[HSE06-D3(BJ)//r²SCAN+rVV10] CuCl(110), reaction Cu* + SMe2(g) → Cu(SMe2)* at a top Cu atom (originally bonded to 3 Cl), 1.60 nm² cell (remark: not checked against measurements; the whole slab distorted, so it may not be the real surface): reaction energy of the ligand's uptake = -1.02 eV
[r²SCAN ΔSCF on r²SCAN+rVV10 geometries] bare TiN(100), surface N atom (bonded to 5 Ti, and to Si of the adsorbate; 0.2 Å above the adsorbate-free surface's top heavy atom) beside the adsorbed product of the step Si2H6 → SiH3* + SiH3*, coverage 0.86 per nm² (remark: its lab check passed, but had no case like this; the product may have lower forms): core-level N 1s binding energy (from the Fermi level, calibrated to one measured line) = 397.79 eV, core-level N 1s binding-energy shift (relative to the substrate's own line) = 0.57 eV, initial-state part of the N 1s shift (relative to the substrate's own line) = 0.27 eV, final-state (screening) part of the N 1s shift (relative to the substrate's own line) = 0.30 eV
[HSE06+rVV10 on r²SCAN+rVV10 geometries] one Zr adatom on unsupported monolayer 1H-MoS2 with both S sites of one vertical column occupied by O (remark: not checked against measurements; assumes that the spin changes freely): barrier to pass through the sheet from where it lands = 1.88 eV
[DFT-r2SCAN] interstitial F at the metastable form of the coincidence interface of tetragonal MoSi2(110) with O-terminated α-quartz SiO2(0001), 1 solute per 1.59 nm², 9:7 surface unit cell match, twist angle 19°, SiO2 strain 4.4% and 4% (remark: this method missed its lab check; an idealized interface, with no sites tried inside the SiO2; the partner has distorted; the clean interface may be only metastable; the host has moments that may be an artifact; the conductor would break within itself first; the fracture surfaces are metastable; the bare oxygen-rich face may have a lower form): Rice-Wang change in the work of separation per solute atom (negative if embrittling) (solute on the MoSi2 fracture surface) = -0.15 eV, change in the work of separation per area (solute on the MoSi2 fracture surface) = -0.02 J/m²
[DD-PBE0] H interstitial in amorphous In-Mg-O (In:Mg = 5:1), EF at the CBM, referenced to ½H2 (remark: a learned potential made the glass; not checked against measurements; some of its traps are shallow in r2SCAN, and may ionise in a larger cell): standard deviation over sites of the formation energy (charge -1) = 0.37 eV
[r²SCAN+rVV10] GaN(10-10), with one NH2 on each top Ga and one H on each top N, band of the scissor of NH2 bonded to Ga (2 modes per cell) at the reacting site after the step N-H* + HfCl4 → N-HfCl3* + HCl, 1.0 nm² cell (remark: the product may have lower forms): harmonic wavenumber of the band's lowest mode = 1579 cm-1, harmonic wavenumber of the band's highest mode = 1599 cm-1, harmonic wavenumber (as seen by a field normal to the surface) = 1590 cm-1, harmonic wavenumber (as seen by a field parallel to the surface) = 1595 cm-1
[DFT-r2SCAN] amorphous In-Ga oxide (In:Ga = 1:5), O atom (bonded to 1 In and 2 Ga; 3.52 Å from the defect) at interstitial H (charge +1; as a hydroxyl; nearest metals Ga at 2.3 Å, Ga at 2.5 Å, In at 2.5 Å, Ga at 2.6 Å and Ga at 3.0 Å) (remark: such values missed their lab check; a learned potential made the glass): quadrupole coupling C_Q of ¹⁷O = 6.23 MHz, field-gradient asymmetry η = 0.16
[ωB97X-D3(BJ)] transition state for the gas-phase protolysis reaction IrCl3 + H2O2 → Ir(OOH)Cl2 + HCl, via the spin-triplet route: Ir-Cl distance (breaking bond) = 2.39 Å, Ir-Cl Mayer bond order (breaking bond) = 0.56, H-O distance (breaking bond) = 1.48 Å, H-O Mayer bond order (breaking bond) = 0.20, Ir-O distance (forming bond) = 1.95 Å, Ir-O Mayer bond order (forming bond) = 0.83